First-principles data

Calculations on a neutral O vacancy defect (next to 1 Nb and 2 V) in monoclinic NbVO5 (Cm, monoclinic) (calculated in a cell of 28 atoms) with r2SCAN meta-GGA (remark: doubtful) yield a largest atomic spin magnetic moment of 0.736 μB. With DFT (PBEsol), we obtain for orthorhombic rubidium tetrafluoromanganate(II) (Fmmm, orthorhombic) a largest atomic spin magnetic moment of 4.487 μB. Calculations on a Pb atom occupying a Ga lattice site in monoclinic K2NaGaAs2 (C2/c, monoclinic) (substitution level 1/4) with HSEsol yield a largest atomic spin magnetic moment of 0.079 μB. Calculations on orthorhombic BaSrTiMnO6 (Pmmm, orthorhombic) with DFT (PBEsol) yield a largest atomic spin magnetic moment of 2.610 μB and a mixing enthalpy with respect to P4/mmm Sr2TiMnO6 and P4/mmm Ba2TiMnO6 of 5.472 meV atom⁻¹. With HSE06 hybrid DFT, we obtain for tetragonal Ba2RuSnO6 (P4/mmm, tetragonal) (remark: doubtful) a largest atomic spin magnetic moment of 1.130 μB. With DFT (PBE), we obtain for orthorhombic TiVO4(010) surface (Cmmm, orthorhombic) (thickness t = 6.6 Å) a largest atomic spin magnetic moment of 1.003 μB. With DFT (PBEsol), we obtain for monoclinic RbFeS2(001) surface (C2/c, monoclinic) (thickness t = 7.2 Å) a largest atomic spin magnetic moment of 2.150 μB. With rev-vdW-DF2, we obtain for a sheet of MnBi2S2Te2 (R3m) (1 layer) a largest atomic spin magnetic moment of 4.203 μB. With DFT (PBEsol), we obtain for a neutral Hf vacancy defect in tetragonal HZO (P-4m2, tetragonal) (calculated in a cell of 24 atoms) (remark: doubtful) a largest atomic spin magnetic moment of 0.617 μB. Calculations on an atomically thin sheet of rhombohedral CuScAsCl (R3m, rhombohedral) (2 monolayers) with HSE06 hybrid DFT yield a largest atomic spin magnetic moment of 0.262 μB. Calculations on a neutral Si vacancy (next to 4 N) in BaSi6N8O (Imm2) (32-atom cell) with DFT (PBEsol) (remark: doubtful: two programs disagree under PBEsol) yield a largest atomic spin magnetic moment of 0.982 μB. Calculations on hexagonal gadolinium oxide with r²SCAN+D3(BJ)-ATM yield a largest atomic spin magnetic moment of 6.828 μB.